Calculated properties

1. RuPtO4 [P21/c], neutral N interstitial, 24-atom cell: DFT (r2SCAN) largest displacement magnitude among host-lattice atoms 0.978 Å
2. CoPdNi [C2/m]: DFT (r2SCAN) closest atom–atom distance 2.287 Å